Simulation summary

amorphous SiO₂ with 4.1 OH per 100 Å² of surface, trichloro(cyclopentadienyl)hafnium adsorbed on a full inhibitor layer of bis(dimethylamino)dimethylsilane (bound by SiMe2(NMe2)2 + H* → SiC4H12N* + C2H7N; 2.1 per nm²), less one molecule per cell,, 1.45 nm² cell, gas at 10 Pa by transition-state theory on rev-vdW-DF2//r2SCAN+rVV10 (remark: not checked against measurements; one patch of a glass that a learned potential made; the reference layer relaxed to a lower form; the slab has a lower form; with estimated vibrations) => log10 of the equilibrium fractional coverage by the intact molecule, ignoring reactions (250 °C) -8.3